Formula	Case	Method	Remark	²⁹Si HFC A_xx (principal value of smallest magnitude) [MHz]	Median-magnitude eigenvalue of A(²⁹Si) [MHz]	Silicon-29 hyperfine interaction along the principal axis of strongest coupling [MHz]
beta-SiC	vanadium atom occupying a Si lattice site, 3C polytype, charge -1, spin 1, about Td symmetry, nucleus: Si with 4 C at 1.88 to 1.89 Å, 4.35 Å from the atom with the most spin, mean of 6 alike	hybrid DFT (HSE06)	the isotropic part lacks core polarization	-0.36	-0.37	-0.96